Computed values

According to r²SCAN on HSE06 geometries, a Ge substitutional on Ga adjacent to an interstitial F atom (Ge$_{\mathrm{Ga}}$–F$_{\mathrm{i}}$) in wurtzite GaN (charge +1, spin 1/2, about C1 symmetry, nucleus: Ga with 4 N at 1.94 to 1.96 Å, 1.95 Å from the atom with the most spin) (remark: this charge is never the stable one; the isotropic part lacks core polarization; in a test radical the isotropic part was over 25% off the all-electron value) has a Fermi contact term for ⁶⁹Ga of -71.7 MHz and a ⁶⁹Ga anisotropic hyperfine parameter b (A∥ = a + 2b) of -2.25 MHz.
At the r²SCAN on HSE06 geometries level, a Ca substitutional on Ga adjacent to a Cl substitutional on O (Ca$_{\mathrm{Ga}}$–Cl$_{\mathrm{O}}$) in monoclinic Ga$_{2}$O$_{3}$ (charge +1, spin 1/2, on the O site with 3 Ga at a mean 1.91 Å and the Ga site with 6 O at a mean 2.00 Å, about C1 symmetry, nucleus: Ga with 4 O at 1.81 to 1.91 Å, 1.91 Å from the atom with the most spin) (remark: the isotropic part lacks core polarization; in a test radical the isotropic part was over 25% off the all-electron value) shows a Fermi contact term for ⁶⁹Ga of -81.7 MHz and a ⁶⁹Ga anisotropic hyperfine parameter b (A∥ = a + 2b) of 1.83 MHz.
According to r²SCAN on HSE06 geometries, an O substitutional on P adjacent to a Si substitutional on Ga (O$_{\mathrm{P}}$–Si$_{\mathrm{Ga}}$) in zinc blende GaP (charge -1, spin 1/2, about C1 symmetry, nucleus: Ga with 3 P at 2.42 to 2.57 Å and 1 Ga at 2.81 Å, with the most spin) (remark: this charge is never the stable one; the isotropic part lacks core polarization; in a test radical the isotropic part was over 25% off the all-electron value) has a Fermi contact term for ⁶⁹Ga of 2327 MHz and a ⁶⁹Ga anisotropic hyperfine parameter b (A∥ = a + 2b) of 16.0 MHz.
At the PBEsol on HSE06 geometries level, an O substitutional on As adjacent to an interstitial H atom (O$_{\mathrm{As}}$–H$_{\mathrm{i}}$) in zinc blende GaAs (charge +1, spin 1/2, about Cs symmetry, nucleus: Ga with 4 As at 2.45 Å, 3.93 Å from the atom with the most spin, mean of 2 alike) (remark: this charge is never the stable one; the isotropic part lacks core polarization) shows a Fermi contact term for ⁶⁹Ga of 68.8 MHz and a ⁶⁹Ga anisotropic hyperfine parameter b (A∥ = a + 2b) of 5.07 MHz.
According to hybrid DFT (HSE06), a Ga substitutional on Mg adjacent to a Ga substitutional on Mg (Ga$_{\mathrm{Mg}}$–Ga$_{\mathrm{Mg}}$) in rock salt MgO (charge -1, spin 1/2, about C2h symmetry, nucleus: Ga with 5 O at 2.13 to 2.44 Å, part of the defect and with the most spin, mean of 2 alike) (remark: this charge is never the stable one; the isotropic part lacks core polarization) has a Fermi contact term for ⁶⁹Ga of 5290 MHz and a ⁶⁹Ga anisotropic hyperfine parameter b (A∥ = a + 2b) of 11.7 MHz.